DFT results

Compound & Symmetry & Case & Method & Surface energy [J/m²] \\
\hline
Hf2CN4(10-11) surface & P-3m1 & 11.3 Å thick film & r2SCAN+D3(BJ)-ATM & 1.17 \\
BaAgVTe3(001) surface & P21/m & 9.5 Å thick film & r2SCAN meta-GGA & 0.35 \\